Computed values

amorphous InGaZnO_x (In/Ga/Zn molar ratio 10/1/1), O atom (bonded to 4 In; 2.71 Å from the defect) at an O vacancy holding one H (charge +1; as H on metal; the missing O was bonded to 4 In; nearest metals In at 2.1 Å, In at 2.2 Å, In at 2.3 Å, In at 2.6 Å and In at 3.5 Å) / DFT-r2SCAN (remark: such values missed their lab check; a learned potential made the glass) / quadrupole coupling C_Q of ¹⁷O -1.28 MHz / field-gradient asymmetry η 0.79
glassy Ga2O3, O atom (bonded to 3 Ga; 3.11 Å from the defect) at interstitial H (charge +1; as a hydroxyl; nearest metals Ga at 2.4 Å, Ga at 2.5 Å, Ga at 2.6 Å, Ga at 2.6 Å and Ga at 2.7 Å) / LAK on r2SCAN geometries (remark: such values missed their lab check; a learned potential made the glass) / quadrupole coupling C_Q of ¹⁷O 6.62 MHz
glassy InGaZnO4, O atom (bonded to 1 In, 1 Ga and 1 Zn; 3.62 Å from the defect) at an O vacancy holding one H (charge -1; as H on metal; the missing O was bonded to 1 In, 1 Ga and 1 Zn; nearest metals Ga at 1.4 Å, In at 1.7 Å, Zn at 2.2 Å, Zn at 3.3 Å and In at 3.5 Å) / HSE06 on r2SCAN geometries (remark: such values missed their lab check; a learned potential made the glass; metals trap two of the electrons, and in HSE06 such forms are almost never as stable as charge +1) / quadrupole coupling C_Q of ¹⁷O 4.74 MHz
amorphous In-Ga-Zn oxide (In:Ga:Zn = 3:2:1), O atom (bonded to 1 In and 2 Ga; 2.53 Å from the defect) at an O vacancy holding one H (charge -1; as H on metal; the missing O was bonded to 2 In and 2 Ga; nearest metals In at 2.0 Å, In at 2.3 Å, Ga at 2.3 Å, Ga at 2.3 Å and In at 2.9 Å) / HSE06 on r2SCAN geometries (remark: such values missed their lab check; a learned potential made the glass; it may ionize in a larger cell; metals trap two of the electrons, and in HSE06 such forms are almost never as stable as charge +1) / quadrupole coupling C_Q of ¹⁷O 3.89 MHz
amorphous oxide of In and Ga in the atomic ratio 2:1, O atom (bonded to 3 In and 1 Ga; 2.57 Å from the defect) at interstitial H (charge -1; as H on metal; nearest metals In at 1.9 Å, In at 1.9 Å, Ga at 2.5 Å, Ga at 2.6 Å and In at 3.2 Å) / HSE06 on r2SCAN geometries (remark: such values missed their lab check; a learned potential made the glass; usually not the lowest form at this charge; includes a lasting rearrangement of the glass) / quadrupole coupling C_Q of ¹⁷O 2.59 MHz
amorphous InGaZnO_x (In/Ga/Zn molar ratio 2/1/2), O atom (bonded to 3 In and 1 Ga; 3.99 Å from the defect) at an O vacancy holding one H (charge +1; as H on metal; the missing O was bonded to 3 In and 1 Ga; nearest metals Ga at 1.9 Å, In at 2.2 Å, In at 2.4 Å, In at 2.5 Å and Ga at 3.4 Å) / DFT-r2SCAN (remark: such values missed their lab check; a learned potential made the glass) / quadrupole coupling C_Q of ¹⁷O -4.52 MHz / field-gradient asymmetry η 0.41
amorphous InGaZnO_x (In/Ga/Zn molar ratio 3/1/1), O atom (bonded to 1 Ga and 2 Zn; 3.11 Å from the defect) at an O vacancy (charge 0; the missing O was bonded to 2 In and 1 Zn; nearest metals In at 1.3 Å, In at 2.2 Å, Zn at 2.8 Å, Ga at 3.2 Å and In at 3.5 Å) / LAK on r2SCAN geometries (remark: such values missed their lab check; a learned potential made the glass; includes a lasting rearrangement of the glass) / quadrupole coupling C_Q of ¹⁷O 4.03 MHz
amorphous InGaZnO_x (In/Ga/Zn molar ratio 4/1/1), O atom (bonded to 2 In and 1 Ga at 1.86 to 2.14 Å), defect-free quenched configuration #4 / LAK on r2SCAN geometries (remark: such values missed their lab check; a learned potential made the glass) / quadrupole coupling C_Q of ¹⁷O 5.07 MHz
amorphous InGaZnO_x (In/Ga/Zn molar ratio 2/1/1), O atom (bonded to 2 Ga and 1 Zn; to 1 In, 2 Ga and 1 Zn without the defect; 2.69 Å from the defect) at an O vacancy (charge +2; the missing O was bonded to 2 Ga and 1 Zn; nearest metals Zn at 2.0 Å, Ga at 2.2 Å, Ga at 2.3 Å, Ga at 2.5 Å and Ga at 3.3 Å) / HSE06 on r2SCAN geometries (remark: such values missed their lab check; a learned potential made the glass) / quadrupole coupling C_Q of ¹⁷O -3.63 MHz
amorphous InGaZnO_x (In/Ga/Zn molar ratio 2/2/1), O atom (bonded to 1 In and 3 Ga at 1.90 to 2.29 Å), defect-free quenched configuration #5 / DFT-r2SCAN (remark: such values missed their lab check; a learned potential made the glass) / quadrupole coupling C_Q of ¹⁷O -1.49 MHz / field-gradient asymmetry η 0.29
amorphous InGaZnO_x (In/Ga/Zn molar ratio 1/4/1), O atom (bonded to 2 Ga and 1 Zn; 3.04 Å from the defect) at an O vacancy holding two H (charge 0; as two H on metals; the missing O was bonded to 3 Ga; nearest metals Ga at 1.8 Å, Ga at 2.0 Å, Ga at 2.4 Å, Ga at 2.8 Å and Zn at 3.2 Å) / DFT-r2SCAN (remark: such values missed their lab check; a learned potential made the glass) / quadrupole coupling C_Q of ¹⁷O 5.15 MHz / field-gradient asymmetry η 0.70
amorphous In-Ga-Zn oxide (In:Ga:Zn = 1:3:2), O atom (bonded to 1 In, 1 Ga and 1 Zn at 1.85 to 2.08 Å) (the higher in coupling of 2 such), defect-free, quenched sample 4 / LAK on r2SCAN geometries (remark: such values missed their lab check; a learned potential made the glass) / quadrupole coupling C_Q of ¹⁷O 4.65 MHz
amorphous oxide of In and Zn in the atomic ratio 1:5, O atom (bonded to 4 Zn; 3.91 Å from the defect) at interstitial H (charge +1; as a hydroxyl; nearest metals Zn at 2.5 Å, Zn at 2.5 Å, Zn at 2.5 Å, Zn at 2.6 Å and Zn at 2.7 Å) / HSE06 on r2SCAN geometries (remark: such values missed their lab check; a learned potential made the glass; the sign means little, as η is near 1) / quadrupole coupling C_Q of ¹⁷O -1.75 MHz
amorphous In-Ga-Zn oxide (In:Ga:Zn = 1:2:1), O atom (bonded to 1 In and 3 Zn at 1.88 to 2.15 Å), defect-free, quenched sample 2 / DFT-r2SCAN (remark: such values missed their lab check; a learned potential made the glass; the sign means little, as η is near 1) / quadrupole coupling C_Q of ¹⁷O -1.76 MHz / field-gradient asymmetry η 0.90
amorphous In-Ga-Zn oxide (In:Ga:Zn = 5:1:3), O atom (bonded to 4 In; to 3 In and 1 Zn without the defect; 3.92 Å from the defect) at an O vacancy holding two H (charge +2; as one H on metal and a hydroxyl; the missing O was bonded to 3 In and 1 Zn; nearest metals In at 2.1 Å, In at 2.1 Å, In at 2.6 Å, Zn at 2.7 Å and In at 3.6 Å) / DFT-r2SCAN (remark: such values missed their lab check; a learned potential made the glass; includes a lasting rearrangement of the glass) / quadrupole coupling C_Q of ¹⁷O 2.62 MHz / field-gradient asymmetry η 0.38
amorphous InGaZnO_x (In/Ga/Zn molar ratio 1/1/4), O atom (bonded to 4 Zn; 3.25 Å from the defect) at an O vacancy (charge +2; the missing O was bonded to 1 Ga and 3 Zn; nearest metals Zn at 1.8 Å, Zn at 2.3 Å, Zn at 2.3 Å, Ga at 2.3 Å and Ga at 3.2 Å) / HSE06 on r2SCAN geometries (remark: such values missed their lab check; a learned potential made the glass; includes a lasting rearrangement of the glass) / quadrupole coupling C_Q of ¹⁷O -1.92 MHz
amorphous oxide of In and Ga in the atomic ratio 3:1, O atom (bonded to 3 In at 2.00 to 2.10 Å), defect-free quenched configuration #2 / HSE06 on r2SCAN geometries (remark: such values missed their lab check; a learned potential made the glass) / quadrupole coupling C_Q of ¹⁷O 5.03 MHz
amorphous InGaZnO_x (In/Ga/Zn molar ratio 4/2/3), O atom (bonded to 3 In and 1 Zn; 3.79 Å from the defect) at an O vacancy (charge +2; the missing O was bonded to 1 In, 1 Ga and 1 Zn; nearest metals Zn at 2.1 Å, Ga at 2.4 Å, In at 2.5 Å, In at 3.0 Å and Zn at 3.0 Å) / LAK on r2SCAN geometries (remark: such values missed their lab check; a learned potential made the glass) / quadrupole coupling C_Q of ¹⁷O 3.72 MHz
glassy In2O3, O atom (bonded to 4 In; 2.95 Å from the defect) at an O vacancy (charge +2; the missing O was bonded to 4 In; nearest metals In at 2.0 Å, In at 2.4 Å, In at 2.5 Å, In at 2.7 Å and In at 3.2 Å) / HSE06 on r2SCAN geometries (remark: such values missed their lab check; a learned potential made the glass; includes a lasting rearrangement of the glass) / quadrupole coupling C_Q of ¹⁷O -2.09 MHz
amorphous In-Ga-Zn oxide (In:Ga:Zn = 1:3:6), O atom (bonded to 1 In, 1 Ga and 2 Zn at 1.86 to 2.35 Å), defect-free, quenched sample 1 / LAK on r2SCAN geometries (remark: such values missed their lab check; a learned potential made the glass) / quadrupole coupling C_Q of ¹⁷O -2.76 MHz
amorphous Ga-Zn oxide (Ga:Zn = 5:1), O atom (bonded to 4 Ga; 3.12 Å from the defect) at an O vacancy (charge 0; the missing O was bonded to 2 Ga and 1 Zn; nearest metals Ga at 1.6 Å, Ga at 1.8 Å, Zn at 2.5 Å, Ga at 3.0 Å and Ga at 3.3 Å) / HSE06 on r2SCAN geometries (remark: such values missed their lab check; a learned potential made the glass) / quadrupole coupling C_Q of ¹⁷O 3.42 MHz
amorphous In-Ga oxide (In:Ga = 1:5), O atom (bonded to 3 Ga at 1.80 to 1.94 Å), defect-free, quenched sample 2 / DFT-r2SCAN (remark: such values missed their lab check; a learned potential made the glass) / quadrupole coupling C_Q of ¹⁷O 4.97 MHz / field-gradient asymmetry η 0.61
amorphous oxide of In and Zn in the atomic ratio 1:3, O atom (bonded to 2 In and 2 Zn; 3.80 Å from the defect) at an O vacancy holding one H (charge +1; as H on metal; the missing O was bonded to 2 In and 2 Zn; nearest metals Zn at 1.8 Å, Zn at 2.3 Å, In at 2.5 Å, In at 2.6 Å and Zn at 2.8 Å) / LAK on r2SCAN geometries (remark: such values missed their lab check; a learned potential made the glass) / quadrupole coupling C_Q of ¹⁷O 1.90 MHz
amorphous oxide of In and Ga in the atomic ratio 1:1, O atom (bonded to 1 In and 2 Ga; 2.68 Å from the defect) at interstitial H (charge -1; as a hydroxyl; nearest metals Ga at 2.4 Å, In at 2.6 Å, Ga at 2.9 Å, Ga at 3.0 Å and Ga at 3.1 Å) / LAK on r2SCAN geometries (remark: such values missed their lab check; a learned potential made the glass; metals trap two of the electrons, and in HSE06 such forms are almost never as stable as charge +1; includes a lasting rearrangement of the glass) / quadrupole coupling C_Q of ¹⁷O 5.30 MHz